## OSiO_ads → SiO_ads + O_ads on aluminum-terminated RuAl(100)
harmonic transition-state theory on rev-vdW-DF2 results
remark: this method missed its lab check on barriers
log10 of the forward rate constant in s⁻¹ at 200 °C: -2.1
log10 of the forward rate constant in s⁻¹ at 300 °C: 0.5
log10 of the forward rate constant in s⁻¹ at 400 °C: 2.2
log10 of the backward rate constant in site⁻¹ s⁻¹ at 300 °C and unit coverages: 8.8

## amorphous indium-gallium oxide (1:1 In:Ga), O atom (bonded to 4 In; 3.66 Å from the defect) at an O vacancy holding two H (charge +2; as one H on metal and a hydroxyl; the missing O was bonded to 2 In and 1 Ga; nearest metals Ga at 1.9 Å, In at 2.3 Å, In at 2.3 Å, Ga at 3.6 Å and In at 3.7 Å)
r2SCAN results
remark: not checked against measurements; a learned potential made the glass; without the cell's charged background, about 0.2 eV higher per unit of positive charge; with the core hole its sign may differ
initial-state O 1s core-level binding energy shift relative to the O average in the defect-free film: -0.30 eV
O 1s binding energy shift in the initial-state approximation, relative to the same atom without the defect: 0.09 eV

## HfO2 in Pca21, N on O's site, charge 0, spin 1/2, on the O site with 3 Hf at a mean 2.10 Å, about C1 symmetry, nucleus: Hf with 1 N at 2.10 Å and 6 O at 2.11 to 2.24 Å, 2.1 Å from the atom with the most spin
DD-PBE0 on HSE06 geometries results
remark: the electron may be partly the host's own
site spin magnetisation (Voronoi-cell integration): -0.002 electrons

## interstitial F in amorphous In-Ga-Zn oxide (In:Ga:Zn = 1:1:4), charge -1, as a fluoride ion, with F bonded to Zn at 1.93 Å, Zn at 2.15 Å
r2SCAN results
remark: a learned potential made the glass
maximum harmonic wavenumber ν̃_max of the defect atoms, host held fixed: 368 1/cm
q_Bader of that F: -0.79 e

## hydroxylated monoclinic ZrO2(-111), with 2.3 terminal OH, 2.3 bridging OH and 2.3 H2O per nm², reaction O-H* + HfCl4 → O-HfCl3* + HCl (first ligand exchange), 1.33 nm² cell
r2SCAN+rVV10 results
remark: this method missed its lab check on barriers; a higher saddle may lie on the way; a lower path may exist; other bonds change too
reaction barrier with respect to the adsorbed initial state: 1.59 eV

## SiOCH model surface of methylated a-SiO2 (2.8 Si-CH3/nm², 1.4 OH/nm²), reaction O-H* + HfCp2Cl2 → O-Hf(C5H5)2Cl* + HCl (HfCp2Cl2 = dichlorobis(cyclopentadienyl)hafnium), 1.45 nm² cell, gas at 10 Pa
transition-state theory on rev-vdW-DF2//r2SCAN+rVV10 results
remark: this method missed its lab check on sticking probabilities; one patch of a glass that a learned potential made; the slab may have a lower form
log10 of the site-normalised net rate (s⁻¹) at 150 °C, parallel reactions not considered: -1.1
log10 of the site-normalised net rate (s⁻¹) at 250 °C, parallel reactions not considered: -1.4
log10 of the site-normalised net rate (s⁻¹) at 350 °C, parallel reactions not considered: -1.6
log10 of the site-normalised net rate (s⁻¹) at 450 °C, parallel reactions not considered: -1.8

## reduced-density amorphous InGaZnO4 (ρ = 5.53 g cm⁻³), In atom (neighbours O at 2.06, 2.15, 2.15, 2.38 and 2.40 Å; nearest metal Ga at 3.01 Å; 1.93 Å from the defect) with the most spin in its sphere at an O vacancy (charge +1; the missing O was bonded to 2 In and 1 Ga; nearest metals Ga at 1.3 Å, In at 1.9 Å, In at 2.7 Å, Ga at 3.3 Å and Zn at 3.6 Å)
r2SCAN results
remark: not checked against measurements; a learned potential made the glass; this method's Ga and In couplings were 30 to 70% too small in two measured radicals; the isotropic part lacks core polarization; this form is never the stable one in HSE06
a_iso(¹¹⁵In): 1817 MHz
¹¹⁵In HFCC (smallest-magnitude principal component): 1748 MHz
principal ¹¹⁵In hyperfine coupling constant of intermediate magnitude: 1752 MHz
principal hyperfine parameter Aii of ¹¹⁵In (largest in magnitude): 1952 MHz

## As2Se3 in No. 12, Ti_{i}
r2SCAN+rVV10 results
remark: the spin is unsure; a lower state may be missing
unpaired-spin count for q = -2: 0.0